We ran rev-vdW-DF2 on a two-layer vdW heterostructure stacked AbA CbC with WSe₂ beneath MoSSe (S-Mo-Se from the bottom) (stacking listed bottom to top, anions in uppercase, layers strained to a common in-plane lattice constant) (remark: not checked against measurements; sensitive to the choice of valence shells) and found that its relative energy with respect to AbA BaB stacking is 18.24 meV per unit cell and its vdW gap d_vdW (atomic plane to atomic plane) is 3.136 angstrom.

We ran r²SCAN+rVV10 on a bilayer of MoSSe (S-Mo-Se from the bottom) on MoSSe (Se-Mo-S from the bottom) in AbA CbC stacking (sites lettered from the bottom, anions in capitals) (remark: not checked against measurements) and found that its relative energy with respect to AbA BaB stacking is 9.29 meV per unit cell, its vdW gap d_vdW (atomic plane to atomic plane) is 3.107 angstrom, its in-plane rigid-layer mode frequency is 16.4 1/cm and its interlayer breathing mode frequency in the rigid-layer approximation is 29.9 1/cm.

When an AP-stacked MoS₂/WS₂ vdW heterobilayer (bottom → top, AbA CbC) (stacking listed bottom to top, anions in uppercase, layers strained to a common in-plane lattice constant) is calculated with RPA@PBEsol on r²SCAN+rVV10 geometries (remark: not checked against measurements; sensitive to the layer spacing, which this method didn't relax), the relative energy with respect to AbA BaB stacking is 15.05 meV per unit cell.

We ran r²SCAN+rVV10 on an antiparallel bilayer of MoS2 midway between AbA BaB and AbA CbC stacking (stacking notation starts at the bottom, capitals mark anions) (remark: not checked against measurements) and found that its relative energy with respect to AbA BaB stacking is 19.59 meV per unit cell and its vdW gap d_vdW (atomic plane to atomic plane) is 3.242 angstrom.